Computed values

With r2SCAN, we obtain for a Pd dopant on a Rh site in C16 Zr2Rh (substitution level 1/8) a density of states within about 0.4 eV of the Fermi energy of 1.201 states/eV per atom.

Calculations on the (10-11) surface of ilmenite CdTiO3 (R-3) (4.3 Å film) with r2SCAN yield a conduction band minimum below the vacuum level of 3.21 eV.

With PET-OMAD-S (machine-learned potential), we obtain for Cl substituting for Se in Cu3Se2 (Cm) (1 in 12) a substitution energy of -0.01 eV.

With PBEsol, we obtain for the (11-20) surface plane of ZrNbCN (P3m1) (4.7 Å thick film) a density of states within about 0.2 eV of the Fermi energy of 0.744 states/eV per atom.

Calculations on a Br dopant on a Se site in OsSe2 (osmium diselenide) (Pa-3) (substitution level 1/16) with PET-MAD-S 1.6 (machine-learned potential) yield a substitution energy of 1.15 eV.

With PBE, we obtain for the (11-20) surface plane of w-boron nitride (8.9 Å thick film) a theoretical band gap of 3.85 eV. When bulk BN (h-BN, P63/mmc) is measured, the band gap is 6.1 eV.

Calculations on W3S4Se2 (Cm) with PBE+D3(BJ) yield an atomic volume of 18.2 Å³/atom.

With LDA, we obtain for the (111) surface plane of awaruite (Ni3Fe) (8.1 Å thick film) a magnetic moment of 1.15 μ_B/atom.

With PBE, we obtain for neutral Cu in an interstitial position in K2NaNb3O9 (P3m1) (relative to the pure elements, supercell of 30 atoms) an energy of formation of 2.96 eV.

Calculations on the (110) surface plane of MoB4 (molybdenum tetraboride) (Immm) (10.1 Å thick film) with PBEsol yield a surface energy of 2.29 J/m2.

With r2SCAN, we obtain for a neutral Ag antisite on the Nb site (site 1 of 2) in Nb3Ag (P2/m) (cell size N_atoms = 32) a density of states within about 0.4 eV of the Fermi energy of 0.801 states/eV per atom.

With PBEsol, we obtain for a Pb dopant on an Ag site in ordered AgCl0.5Br0.5 (R-3m) (substitution level 1/14) a substitution energy of 0.07 eV.